[r2SCAN+SOC] La3PSe2 (Immm), V_P^{0} defect, 30-atom simulation cell, with respect to the elemental phases (remark: doubtful: it includes the strain energy of another functional's geometry): energy of formation = 4.5 eV
[HSE06 hybrid DFT] Ca5Ag(100) surface (C2/m), 12.1 Å thick film: computed bandgap = 0.0 eV
[AM05] Sc4As3Se (Pm-3m): DOS near E_F (about ±0.4 eV) = 0.267 states/eV per atom
[SevenNet-l3i5 (machine-learned potential)] Mg3LuSc2N3O3 (C2/m): arithmetic mean of the Voigt and Reuss shear moduli = 113.6 GPa, Hill-averaged Young's modulus = 277.1 GPa, Γ-point frequency of the computational cell's topmost phonon branch = 614.5 cm-1, enthalpy of mixing ΔH_mix from the P4/mmm end members MgScNO and MgLuNO = 3.919 meV per atom, ν_VRH = 0.220, polycrystalline longitudinal sound velocity = 7.723 km/s
[GGA-PBEsol] YAl, (001)-cut slab, around 11 angstroms thick, outermost aluminum swapped out for indium: computed bandgap = 0.0 eV
[SevenNet-0 (machine-learned potential)] Hf6InPb (P-6m2): volume = 22 Å³/atom
[HSE06 hybrid DFT] BaPtAuBiSb(010) surface (P2_1/m), 7.2 Å thick film (remark: doubtful): DOS near E_F (about ±0.2 eV) = 0.417 states/eV per atom
[HSE06 hybrid DFT] In3Ga3Al4P6Sb4 (Cm): computed bandgap = 0.3 eV
[GGA-PBEsol] Ba2CdSb2(100) surface (Cmc2_1), 7.3 Å thick film: computed direct gap E_g,dir = 0.376 eV
[SCAN] Ga4Al2P3As3 (P-4m2) (remark: doubtful: it includes the strain energy of another functional's geometry): formation energy = -0.5 eV per atom
[optB88-vdW] Rh4Pd, (001) film, about 14 Å thick ({110} on the underlying cubic axes): DOS near E_F (about ±0.2 eV) = 1.665 states/eV per atom
[HSEsol] TiV5 (Cmmm), (100) surface, 8.6 Å film: work function Φ = 5.0 eV
[LDA (VWN)] Y3Ru2Ni(101) surface (P4/mmm), 9.6 Å thick film (remark: doubtful: it includes the strain energy of another functional's geometry): specific surface energy = 1.9 J m-2
[GGA-PBEsol] Ge5Si7 (P-4m2), Ge_i^{0} defect, supercell size: 48 atoms, chemical potential limit: Ge-rich: energy of formation = 3.3 eV
[r2SCAN meta-GGA] PtAg (P-3m1): DOS near E_F (about ±0.2 eV) = 0.563 states/eV per atom, average Fermi velocity = 6.344 10⁵ m/s
[WC] Zr3CuAl3Si2 (P31m) (remark: doubtful: the average over energy may be far from the value at the Fermi level itself, and can even change the other way): DOS near E_F (about ±0.4 eV) = 0.402 states/eV per atom
[r2SCAN meta-GGA] Ti3In(001) surface (Pmmn), 10.5 Å thick film: average distance from each atom to its closest neighbor = 2.821 Å, slab thickness d between the centres of the outermost atoms = 8.928 Å, shortest interatomic distance d_min = 2.783 Å
[v2-sregTM] Co3Ga4 (R-3m), (0001) surface, 19.2 Å film: DOS near E_F (about ±0.2 eV) = 0.695 states/eV per atom
[r2SCAN meta-GGA] InBiTe(010) surface (Pnma), 6.7 Å thick film: specific surface energy = 0.5 J m-2
[GGA-PBEsol] SrMg2F6 (P-31m), (11-20) surface, 10.5 Å film: electron affinity χ = 2.2 eV
[r2SCAN meta-GGA] Cu2HfSe2Te (C2/m), (110) surface, 7.7 Å film: computed bandgap = 1.3 eV
[DD-r2SCANH] K2HfH6 (P-62m), Na substituting for K, 1 in 12: computed largest energy gap near the Fermi level = 6.128 eV, computed E_gap (HOMO-LUMO) = 6.128 eV
[MACE-MPA-0 (machine-learned potential)] KTlO2 (R-3m), H_O defect, 1 out of 26: substitution energy = 2.5 eV
[PET-MAD-S 1.6 (machine-learned potential)] Zr3TaTe8 (R-3m), atomically thin sheet, 1L (remark: doubtful: it includes the strain energy of another functional's geometry): formation energy = -0.9 eV per atom
[DFT-LDA] Ba3Sr3Ir3AlGa2 (Cm): computed bandgap = 0.0 eV
[DFT-LDA] BaCrS2 (P4/nmm), La substituting for Ba, 1 in 8 (remark: doubtful: it includes the strain energy of another functional's geometry): substitution energy = 0.4 eV
[HSE06 hybrid DFT] Nb2NiAl3 (R-3m): DOS near E_F (about ±0.4 eV) = 0.389 states/eV per atom
[GGA-PBEsol] BaGd2PdO5(101) surface (P4/mbm), 4.4 Å thick film: ionization potential (IP) = 3.9 eV
[rev-vdW-DF2] NbRu3, (0001) film, about 9 Å thick, with Pt for the outermost Ru: work function Φ = 5.5 eV
[GGA-PBEsol] Mg2Ru2Sn(100) surface (P4/mbm), 13.2 Å thick film: computed bandgap = 0.0 eV
[HSE06 hybrid DFT] SrCa3Ge2 (Pmc21): computed bandgap = 0.8 eV
[GGA-PBEsol] PbRu2TiO6 (R3), Bi substituting for Pb, 1 in 4: substitution energy = 0.2 eV